Task: estimate the DFT (r2SCAN) result for orthorhombic W2TaB4(110) surface [Immm, orthorhombic].
Answer: E_surf 2.23 J/m²

Q: What does DFT (r2SCAN) give for rhombohedral SnCa3Te4(0001) surface [R-3m, rhombohedral]?
A: The E_surf is 0.28 J/m².

Task: estimate the DFT (r2SCAN) result for the (111) surface of Zr3V3C [Fd-3m].
Answer: E_surf 1.81 J/m²

Q: What does DFT (r2SCAN) give for hexagonal AlTa2TiC2(20-21) surface [P63/mmc, hexagonal]?
A: The E_surf is 2.41 J/m².